Simulation summary

Within HSE06, Ce4BaS8 in C2/m is found to have a computed band gap Eg of 1.03 eV. RbScSe2O6 in P63mc was studied in r²SCAN shifted to the HSE06 gap, where its direct absorption onset at α = 1 μm⁻¹ equals 6.13 eV, its computed blueshift of the absorption onset from the bandgap equals 0.20 eV, its direct absorption onset at α = 10 μm⁻¹ equals 6.30 eV, its 589 nm absorption coefficient due to k-conserving transitions equals 0.00 per μm and its photovoltaic efficiency limit of a 0.5 μm film from direct optical transitions equals 0.0 %. Ni2BaAsP in I4mm was studied in r2SCAN, where its principal EFG component Vzz at the Ba site equals -6.03 ×10²¹ V/m², its quadrupole asymmetry parameter for barium equals 0.00, its absolute value of the nuclear quadrupole coupling constant of barium equals 34.4 MHz, its highest zero-field quadrupole resonance frequency of the Ba nuclei equals 17.2 MHz, its principal EFG component Vzz at the Ni site equals 1.20 ×10²¹ V/m² and its quadrupole asymmetry parameter for nickel equals 0.01. Within r²SCAN+rVV10, Y7FeI12 in R-3 is found to have a VBM offset between the two spin channels of 0.19 eV and an opposite-spin conduction band edge above the CBM of 0.05 eV. SnYOS2 in P4/nmm was studied in r²SCAN+rVV10, where its C11 equals 169 GPa, its C12 equals 55.8 GPa, its C13 equals 35.9 GPa, its C33 equals 60.4 GPa, its C44 equals 19.5 GPa and its C66 equals 58.7 GPa. Within r2SCAN, Pt2Sc in C2/m is found to have a ⟨ε2^inter⟩ (800–2500 nm) of 29. Within r2SCAN, Au2RhMg8 in C2/m is found to have a ρλ along the worst axis of 17.6 ×10⁻¹⁶ Ω m². Within r2SCAN, Ba2Ir2GaSn3 in Cm is found to have a ratio of absorption cross-section to particle volume for a small sphere suspended in water at wavelengths of 400 to 700 nm of 20 μm²/μm³ and a ratio of absorption cross-section to particle volume for a small sphere suspended in water at wavelengths of 700 to 1350 nm of 7.6 μm²/μm³. Within r²SCAN+U, Mn4Mg3O7 in Immm is found to have a ΔE to next VB (same spin) of 0.00 eV. Within r²SCAN+rVV10, PbCs2TeSe in P21/m is found to have a principal EFG component Vzz at the Pb site of -34.0 ×10²¹ V/m², a quadrupole asymmetry parameter for lead of 0.02, a principal EFG component Vzz at the Te site of -25.9 ×10²¹ V/m², a quadrupole asymmetry parameter for tellurium of 0.51, a principal EFG component Vzz at the Se site of 23.9 ×10²¹ V/m² and a quadrupole asymmetry parameter for selenium of 0.14. Within r2SCAN, Zn3La7N2 in Cmmm is found to have a width of the hyperbolic frequency range of 0.00 eV and a ⟨ε2^inter⟩ (800–2500 nm) of 37. Fe4K14O13 in P21/c was studied in r²SCAN+U, where its K/G equals 2.11, its vl equals 5.12 km/s, its speed of sound (transverse waves) equals 2.76 km/s, its mean sound speed equals 3.08 km/s, its Debye temp. equals 346 K and its minimum phonon thermal conductivity equals 0.84 W/m-K.